{"compound": "gas-phase dissociative electron attachment e⁻ + In(CH2SiMe3)Cl2 → In(CH2SiMe3)Cl⁻ + Cl", "method": "r²SCAN-D4//ωB97X-D3(BJ)", "remark": "not checked against measurements", "thermochemical threshold energy at 0 K [eV]": 1.69}